Calculated properties

We ran optB88-vdW//r2SCAN+rVV10 on the reaction O-H* + Hf(NMe2)4 → O-Hf(NMe2)3* + HNMe2 (Hf(NMe2)4 = tetrakis(dimethylamido)hafnium) at a full inhibitor layer of dichlorodimethylsilane (bound by SiMe2Cl2 + H* → SiC2H6Cl* + HCl; 2.8 per nm²) on a-SiO2 with a surface OH coverage of 4.1 per nm² (A = 1.45 nm² per cell) (remark: not checked against measurements; from a constrained structure, not a true saddle; one patch of a glass that a learned potential made; the slab has a lower form) and found that its transition-state energy referenced to the reactants at infinite separation is -0.77 eV and its activation energy from the adsorbed state is 0.15 eV.
We ran r2SCAN on r2SCAN+rVV10 geometries on the reaction Si-CH3 + H2 → Si-H + CH4 of one molecule with one Si-CH3 bond in amorphous carbon-doped silicon oxide (SiCOH) with a methyl/Si molar ratio of one third (represented by Si30C10O55H30) (scission of one 1.83 Å bond chosen for its low-lying transition state, with 3 O and 1 C around the attacked silicon and 3 H and 1 Si around the leaving carbon, whose other bonds lie 107°, 112° and 113° from it) (remark: barely checked against measurements; the glass is a bond-switching model; other bonds change too; probably about 0.2 eV too low, to judge by coupled cluster on molecules) and found that its E(TS) − E(free molecule) − E(empty glass) is 2.91 eV and its activation energy relative to the molecule's lowest-energy state next to the bond is 2.93 eV.